r2SCAN molecular dynamics predicts that the recoil ejection of F from the surface of Si(100)-(2×1):H surface (one H per dimer atom) after substitution of F for H at 3.4 sites/nm² (6.824 eV F recoil perpendicular to and away from the surface, outermost site, 1 F–Si surface bond, cell area 1.18 nm², 0 K, one run) has a normal component of the F kinetic energy after 6.76 fs of 5.22 eV, a normal component of the F kinetic energy after 14.86 fs of 3.35 eV, a normal component of the F kinetic energy after 23.86 fs of 2.12 eV, a normal component of the F kinetic energy after 35.86 fs of 1.35 eV, a normal component of the F kinetic energy after 50.86 fs of 0.93 eV and a normal component of the F kinetic energy after 67.36 fs of 0.75 eV.